Calculations on HfZrS (P3m1) with r2SCAN yield a magnitude of e²qQ/h at the Zr site of 4.54 MHz, a highest nuclear quadrupole resonance frequency of zirconium of 1.36 MHz and a S-site V_zz of -0.02 ×10²¹ V/m².